Computed values

| compound | space group | case | theory | remark | result | lab value |
|---|---|---|---|---|---|---|
| LaAu3Si2 | Cmcm | - | r2SCAN | - | ρ<sub>calc</sub> 11.28 g/cm3; energy relative to competing phases 0 meV atom⁻¹; cohesive energy of the solid 4.52 eV per atom; DOS at E<sub>F</sub> 0.34 per eV per atom | - |
| Zr<sub>3</sub>O<sub>3</sub>N<sub>2</sub> | Cmcm, No. 63 | - | HSE06+D3 | - | computed E<sub>g</sub> 4.1 eV | - |
| Zr<sub>2</sub>RuGa<sub>3</sub> | Pm, No. 6 | - | r2SCAN | - | G 49 GPa; E 130 GPa | - |
| Y2Ge2O7 | P43212 | temperature: 300 | Boltzmann equation in r2SCAN | - | mean phonon Γ/ω (r2SCAN, 300 K) 1.9 %; ratio of coherence conductivity κ<sub>c</sub> to total lattice thermal conductivity κ<sub>L</sub> at 300 K (BTE with the r2SCAN functional) 14.45 % | - |
| Zr<sub>6</sub>N<sub>5</sub> | C2/m, No. 12 | - | r2SCAN, for the best-conducting or the mean polarisation | above a zero of ε1 at 3.67 eV that is too damped to count | lowest plasmon energy for the most conductive or the average polarisation 14.42 eV | - |
| Nb<sub>5</sub>Sn | Cmmm, No. 65 | - | Eliashberg theory (on r2SCAN's linear response, with PBEsol's spin-orbit correction) | - | electronic heat capacity coefficient calculated with r2SCAN, after any correction for spin-orbit interaction 21.56 mJ/(mol K²); superconducting transition temperature from anisotropic Eliashberg theory in r2SCAN, including any correction for spin-orbit coupling 4.8 K; electron-phonon mass enhancement parameter λ 0.70; isotropic Eliashberg T<sub>c</sub> 4.4 K; r2SCAN Fermi-surface spread of the superconducting gap Δ<sub>k</sub>, including any spin-orbit correction 46 %; clean-limit London penetration depth (r2SCAN, with any spin-orbit correction) 68 nm | - |
| V5Ge3 | I4/mcm | (100) surface | r2SCAN | - | surface energy per unit area 2.1 J/m2 | - |
| CuGaTeSe | Pmm2 | - | r2SCAN | - | G 29 GPa; E 75 GPa | - |
| La<sub>3</sub>FeO<sub>6</sub> | Cmc2<sub>1</sub>, No. 36 | - | HSE06, on the structure from r2SCAN, of the electrons alone, at long wavelengths | - | Δn 0.036; refraction index 2.000 | - |
| ZrOTe | P4/nmm, No. 129 | - | HSE06+D3 | - | net magnetic moment μ 0.0 μB/atom | - |
| orthorhombic perovskite strontium hafnium oxide | Pnma, No. 62 | - | r2SCAN, averaged at 300 K, over all directions | - | direction-averaged hole mass 3.72 m₀ | - |
| Ba<sub>3</sub>V<sub>2</sub>O<sub>7</sub> | I4/mmm, No. 139 | element: V | PBEsol+U+V | - | average linear-response Hubbard U 6.61 eV; metal–ligand Hubbard ⟨V⟩ (LR) 1.47 eV; d-projected weight at the valence-band maximum (VBM) within PBEsol+U+V 30 % | - |
| Ac<sub>2</sub>Hg<sub>2</sub>Sn<sub>3</sub> | C2/m, No. 12 | - | derived from Eliashberg theory (on r2SCAN's linear response, with PBEsol's spin-orbit correction) | - | depairing current density J<sub>d</sub> of the defect-free crystal 0.90 MA/cm² | - |
| Sc3Ir4Al | Pmmm | (111) surface | r2SCAN | - | workfunction 4.0 eV | - |
| Zr<sub>12</sub>Tl<sub>3</sub>Sn | Im-3m, No. 229 | (111) surface plane | r2SCAN | - | workfunction 4.1 eV | - |
| RhHgTl<sub>3</sub> | C2/m, No. 12 | - | linear response in PBEsol | - | electron-phonon mass enhancement parameter λ 0.66 | - |
| C49 hafnium disilicide | - | - | PBEsol | - | G 102 GPa; E 246 GPa | - |
| LiSc<sub>2</sub>O<sub>3</sub> | Cmmm, No. 65 | - | r2SCAN | - | superconducting gap variation over the Fermi surface (r2SCAN) 177 %; coherence length ξ of the defect-free superconductor calculated with the r2SCAN functional 296 nm; r2SCAN London penetration depth λ<sub>L</sub> in the clean limit 52 nm; λ⟨ω²⟩ (r2SCAN) 803 meV²; electron-phonon-coupling-weighted log-average phonon energy 37.5 meV | - |
| Ca<sub>2</sub>FeSbO<sub>6</sub> | P2<sub>1</sub>/m, No. 11 | - | r2SCAN | - | average volume per atom 12 Å^3/atom | - |
| CrRu<sub>3</sub> | P6<sub>3</sub>/mmc, No. 194 | - | G0W0@r2SCAN | - | hot-electron lifetime at 2 eV (G0W0) 6.9 fs; G0W0 electron inelastic scattering length at 2 eV 1.8 nm; G0W0 electron inelastic scattering length at 5 eV 1.4 nm; inelastic lifetime τ of 2 eV holes in the G0W0 approximation 5.0 fs; inelastic mean free path (IMFP) of 2 eV holes from G₀W₀ 1.5 nm | - |
| CuPtO2 | Pmmm | double counting: fixed, bands: r2scan, kelvin: 600 | r2SCAN+DMFT at 600 K with a fixed double counting | - | sensitivity of the electrical resistivity to a factor-of-ten decrease in the assumed scattering rate 87 % | - |
| Ti<sub>2</sub>ReHg | P4/mmm, No. 123 | - | the Boltzmann equation for a metal (r2SCAN, scaled by Ziman's formula, with PBEsol's spin-orbit correction) | - | electrical resistivity due to phonon scattering at 77 K in the Ziman approximation, using r2SCAN with any correction for spin-orbit interaction 4.99 μΩ·cm | - |
| Ba<sub>5</sub>V<sub>5</sub>O<sub>14</sub> | P-3m1, No. 164 | - | r2SCAN | - | maximum local moment m<sub>max</sub> 1.66 μ_B; magnetization 0.03 T; energy gain of the FM state over the most stable alternative spin configuration -4 meV per magnetic atom | - |
| MnFe<sub>5</sub>Co<sub>6</sub> | Immm, No. 71 | (101) surface plane | r2SCAN | - | workfunction 4.3 eV | - |
| Li<sub>4</sub>Mn<sub>3</sub>Ti<sub>5</sub>O<sub>16</sub> | Cm, No. 8 | - | r2SCAN+U | - | ρ<sub>calc</sub> 3.94 g/cm3; energy relative to competing phases 41 meV atom⁻¹ | - |
| Cu<sub>2</sub>ZnSiSe<sub>4</sub> (copper zinc silicon selenide) | Pmn2<sub>1</sub>, No. 31 | - | HSE06 | - | computed smallest valence-to-conduction band separation at the same k-point 1.68 eV; computed E<sub>gap</sub> with SO coupling 1.64 eV | smallest direct gap 2.35 eV (wurtz-stannite, 300 K), band gap 2.2 eV (wurtz-stannite, indirect, E parallel to c, extrapolated to 0 K) |
| HfSi<sub>2</sub>O<sub>6</sub> | C2/c, No. 15 | - | r2SCAN | - | average sound velocity v<sub>m</sub> 3.95 km/s; fastest elastic wave speed in any crystal direction 6.95 km/s; minimum sound velocity over all directions 3.08 km/s; longitudinal acoustic impedance of the polycrystalline aggregate 30.1 MRayl; minimum lattice thermal conductivity at 300 K (Cahill model) 1.16 W/(m·K) | - |
| Mg<sub>6</sub>GaO<sub>8</sub> | Fm-3m, No. 225 | - | r2SCAN | - | ΔH<sub>f</sub> -2.7 eV per atom | - |
| InBr<sub>2</sub> (indium(II) bromide) | Pnna, No. 52 | - | r2SCANh | - | ε<sub>∞</sub> 3.68; wavenumber of the lowest optical phonon at the Γ point 15 cm^-1; top of the phonon spectrum at Γ with the LO–TO correction applied 249 cm^-1 | - |
| La3ZnSi3 | Cmcm | - | r2SCAN | - | computed E<sub>g</sub> 0.0 eV | - |
| half-Heusler YNiSb | - | - | r2SCAN+rVV10 | - | bulk modulus 101 GPa | - |
| SrZr<sub>2</sub>O<sub>5</sub> | Pnma, No. 62 | - | r2SCANh | - | net magnetic moment μ 0.0 μB/atom | - |